| crystal | case | functional | remark | result |
|---|---|---|---|---|
| As replacing Si at the Σ5 (310) symmetric tilt boundary about [001] in fluorite-structured CoSi2 | Γ = 1/0.89 atoms/nm² | RPBE | not checked against measurements | segregation energy at the most stable site, relative to a substitutional site in bulk CoSi2 (negative = favorable segregation) -0.68 eV |
| Cl substituting for Co at the coincidence interface of Si-terminated CoSi2(111) with N-terminated WC-type TaN(0001) | solute on the most open Co site, one per 0.86 nm², 7:12 cell match, 10.9° rotation, TaN strain -2.2% and -2.2% | DFT (r2SCAN) | not checked against measurements; an idealized interface, with no sites tried inside the TaN; a lower structure may exist; the clean interface may be only metastable | energy of the segregated solute minus that of the solute on a substitutional site in bulk CoSi2 -1.36 eV |